At the r2SCAN meta-GGA level, V₄CuRe₃As₄ (I4mm, No. 107) (remark: doubtful: the cell and its end members may not have kept one structure) shows a formation energy referenced to the P4/nmm phases of VCuAs and VReAs of -19.87 meV atom⁻¹.